ZnSe (F-43m) with N on 6.25% of the Se sites (1.4×10²¹ cm⁻³), periodic array of neutral dopants, at the undoped r2SCAN lattice, no spin-orbit coupling by r2SCAN meta-GGA (remark: not checked against measurements) => shift of the valence band edge on doping (aligned at the host's cores) 0.027 eV, spectral weight kept by the valence band edge 92 %, share of the valence band edge on N 5.4 %, shift of the conduction band edge on doping (aligned at the host's cores) -0.221 eV, spectral weight kept by the conduction band edge 93 %, share of the conduction band edge on N 4.5 %
post-reaction complex of the gas-phase protolysis ScHBr₂ + H₂ → ScH₂Br + HBr, spin multiplicity 1 by ωB97X-D3(BJ) => Sc-Br distance (bond that the reaction breaks) 2.78 Å, Sc-Br Mayer bond order (bond that the reaction breaks) 0.35, H-H distance (bond that the reaction breaks) 4.01 Å, H-H Mayer bond order (bond that the reaction breaks) 0.00, Sc-H distance (bond that the reaction forms) 1.80 Å, Sc-H Mayer bond order (bond that the reaction forms) 0.96
gold dialuminide (AuAl₂) (space group Fm-3m), La(Al), chemical potentials bounded by the elemental phases or spontaneous vacancy formation, competing compounds not considered by RPBE on r²SCAN geometries (remark: not checked against measurements) => solution energy (Au-rich, La from bulk La) 0.95 eV, solution energy (Al-rich, La from bulk La) 1.58 eV
Br-covered Ru(10-10) at a coverage of 4.4 Br atoms/nm², starting from the clean surface, removal of one surface atom as RuBr3(g), 0.92 nm² slab cell by rev-vdW-DF2//r²SCAN+rVV10 (remark: not checked against measurements; an upper bound; its electronic state is in doubt; r2SCAN+rVV10's magnetism here may be an artefact) => removal energy (at the easiest site found, with any ligands taken from the surface) 9.57 eV